[r2SCAN+rVV10] S-substituted tetragonal ZrO₂ (P42/nmc) with S on 1.56% of the anion sites, Zr₃₂O₆₃S supercell, zero stress (remark: this method missed its lab check): energy relative to the polar o-phase (Pca2_1) = 41.5 meV per formula unit
[r²SCAN] monoclinic (P21/c) HfO2 with Mg on 3.12% of the cation sites, compensating vacancies on 1.56% of the O sites and uncompensated vacancies on 1.56% of the O sites, stress-free, one quasi-random Hf31MgO62 cell (remark: not checked against measurements): energy relative to the polar o-phase (Pca2_1) = -54.3 meV per formula unit
[HSE06 on r2SCAN+rVV10 geometries] tetragonal (P42/nmc) ZrO₂ co-doped with 3.12 at.% La and 3.12 at.% V (cation basis), no applied stress, one SQS realization with cell contents Zr₃₀LaVO₆₄ (remark: the same calculation in r2SCAN+rVV10 missed its lab check): energy relative to the polar o-phase (Pca2_1) = -4.7 meV per formula unit
[HSE06 on r2SCAN+rVV10 geometries] monoclinic (P21/c) Hf0.5Zr0.5O2 with S on 6.25% of the anion sites, stress-free, one quasi-random Hf16Zr16O60S4 cell (remark: not checked against measurements): energy relative to the polar o-phase (Pca2_1) = -78.1 meV per formula unit